compound	space group	system	method	result	lab value
Hf₂ZrTa₂FeOs₆Ir₃Al₅	P1, No. 1	-	r2SCAN	shear modulus 141 GPa; Young's modulus 357 GPa	-
Hf₃As₃Te	I-43m, No. 217	-	r2SCAN	bulk modulus 86 GPa	-
CdSnTe2	R3m	-	HSE06+D3	formation energy -0.30 eV per atom	-
Mg₂NiN₂	R-3m, No. 166	(10-11) face	r2SCAN+rVV10	surface energy 1.11 J/m²	-
TlAgMgCdSe₄	P222₁, No. 17	(120) face	r2SCAN	surface energy 0.36 J/m²	-
Cd2(OH)2ClF	Pmc21	-	r2SCAN+rVV10	net magnetic moment 0.00 μB per atom	-
Ge₂₈Sb₃	R3m, No. 160	(11-20) face	r2SCAN+rVV10	surface energy 1.08 J/m²	-
Ta₄W₃C₆	R3, No. 146	-	r2SCAN	bulk modulus 342 GPa	-
Ti3BeGe4Sb2	Cmcm	-	r2SCAN	formation energy -0.23 eV per atom	-
BeSO₄	R-3, No. 148	-	HSE06	calculated band gap 8.87 eV	-
NaLaZr₇O₁₆	R3, No. 146	-	r2SCAN	net magnetic moment 0.00 μB per atom	-
LiPdCuSn	F-43m, No. 216	-	r2SCAN+rVV10	density 8.21 g/cm³; energy above competing phases 50 meV/atom; cohesive energy 3.80 eV/atom; states at Fermi level 0.30 per eV per atom	-
Mg₃Ge₂Se₂	R-3m, No. 166	-	HSE06	calculated least direct gap 0.16 eV	-
BeGaSiN₃	Pna2₁, No. 33	-	a calculation of effective masses (r2SCAN on HSE06's structure, without spin-orbit coupling)	density-of-states mass of the electrons 0.39 mₑ; density-of-states mass of the holes 3.17 mₑ; mean hole mass 2.14 mₑ; electrons' least distance to the next band, among the states near their edge 0.72 eV; electron mass in the lightest direction 0.38 mₑ; electron mass in the heaviest direction 0.43 mₑ	-
SrCd₂As₂	P-3m1, No. 164	-	HSE06 with spin-orbit coupling	calculated band gap 0.82 eV	-
NaSr₂Co₈Be₃Si₅	P4/mmm, No. 123	-	r2SCAN	density 4.92 g/cm³; cohesive energy 4.51 eV/atom; states at Fermi level 0.277 per eV per atom	-
CuAlTeS	I212121	-	HSE06	net magnetic moment 0.00 μB per atom	-
BiCuSc₂Mo₆O₂₄	P2₁, No. 4	-	r2SCAN	bulk modulus 22 GPa	-
Cu₇GaAl₆O₁₄	R-3, No. 148	nitrogen incorporated on the oxygen sublattice	the study of a defect (r2SCAN, along one configuration coordinate)	width of the defect's emission band at half its height, at 300 K 0.22 eV	-
PbMoO₄	I4₁/amd, No. 141	-	r2SCAN0	calculated least direct gap 5.05 eV; calculated band gap with spin-orbit coupling 4.82 eV; density 5.99 g/cm³; energy above competing phases 41 meV/atom	PbMoO4 (wulfenite, I41/a): density 6.8 g/cm³ (given as specific gravity)
Nb₃Ge₅As	C2, No. 5	-	r2SCAN+rVV10	bulk modulus 157 GPa	-
CaFe2Si2	I4/mmm	(104) surface	r2SCAN	surface energy 1.41 J/m²	-
CuSbTe	P3m1, No. 156	-	revTPSS	volume 24.9 Å³ per atom	-
HfPt₂CdAs₂	I-42d, No. 122	-	r2SCAN	density 11.54 g/cm³; energy above competing phases 122 meV/atom; cohesive energy 4.74 eV/atom; states at Fermi level 0.10 per eV per atom	-
CuGaTeS	I2₁2₁2₁, No. 24	-	r2SCAN+rVV10	formation energy -0.45 eV per atom	-
Mg2Ga3S6	P1	-	r2SCAN	hole self-trapping energy 1.02 eV; depth of the self-trapped hole's level 2.17 eV	-
Al3MoO6	R32	-	r2SCAN+U	formation energy -3.01 eV per atom	-
CuSbAs2	P-4m2	-	HSE06	calculated band gap 0.00 eV	-
Ba₂CdAs₂	Ibam, No. 72	-	r2SCAN	bulk modulus 41 GPa	-
Ta₃Ru₄Cu₂	I4/mmm, No. 139	-	r2SCAN	volume 14.7 Å³ per atom	-
Ba₄Be₃SiO₆N₂	C2, No. 5	-	HSE06	calculated least direct gap 4.26 eV	-
Ba₅Ir₂O₁₂	R-3m, No. 166	-	r2SCAN	bulk modulus 80 GPa	-